Computed values

r²SCAN ΔSCF gives the (C(O)–Ba(Hf)) defect complex in monoclinic hafnium dioxide (No. 14) (charge +2, on the O site with 3 Hf at 2.04 to 2.14 Å, atom: Ba with 8 O at 2.36 to 3.18 Å, part of the defect) (remark: such values missed their lab check, which had only other elements) a Ba 3d core-level shift with respect to Ba_Hf in the -2 charge state of 2.08 eV, an initial-state Ba 3d binding-energy shift with respect to the Ba_Hf defect with charge -2 of 2.15 eV and a Ba 3d XPS shift due to final-state effects (referenced to barium substituting for hafnium in the -2 charge state) of -0.07 eV.